r2SCAN+rVV10 run on C24H30N8NiO12 in P-1 finished: formation enthalpy = -0.2 eV/atom